Within r²SCAN + Landauer transport, the face-centred cubic Ir(001) / O / face-centred cubic Ir(001) stack with O at 3.4 × 10¹⁴ cm⁻² (layers listed bottom to top, close-packed directions aligned) (remark: this method missed its lab check on sharp joins of pure metals; an idealized interface) is found to have a resistance–area product (RA) of 0.207 fΩ m², a ⟨R⟩, average electron reflection probability of 29.4 % and a Landauer conductance divided by cross-sectional area of 1.425 ×10¹⁵ S/m².
the asymmetric 48.9° grain boundary (1 -4 0)/(-10 -2 7) (Σ51) in bcc Ta was studied in r²SCAN + Landauer transport (remark: this method missed its lab check; a lower structure may exist; may depend on the cell's size; a form of nearly equal energy has another resistance), where its resistance–area product (RA) equals 1.13 fΩ m², its ⟨R⟩ for electrons impinging from the (1 $\bar{4}$ 0) grain equals 66.8 %, its ⟨R⟩ for electrons impinging from the ($\bar{1}$0 $\bar{2}$ 7) grain equals 65.9 % and its Landauer conductance divided by cross-sectional area equals 0.5852 ×10¹⁵ S/m².
Within PBEsol + Landauer transport, the Σ61 (954)[-111] symmetric tilt grain boundary in fcc Rh (remark: the same calculation in r2SCAN missed its lab check) is found to have a resistance–area product (RA) of 0.408 fΩ m², a ⟨R⟩, average electron reflection probability of 48.4 % and a Landauer conductance divided by cross-sectional area of 1.186 ×10¹⁵ S/m².
Within LAK + Landauer transport, bcc-W ATGB Σ3 (77$\bar{8}$)/($\bar{1}$$\bar{1}$4) (tilt axis [1$\bar{1}$0]) (remark: the same calculation in r2SCAN missed its lab check) is found to have a resistance–area product (RA) of 1.38 fΩ m², a ⟨R⟩ for electrons impinging from the (77$\bar{8}$) grain of 49.8 %, a ⟨R⟩ for electrons impinging from the ($\bar{1}$$\bar{1}$4) grain of 51.7 % and a Landauer conductance divided by cross-sectional area of 0.3686 ×10¹⁵ S/m².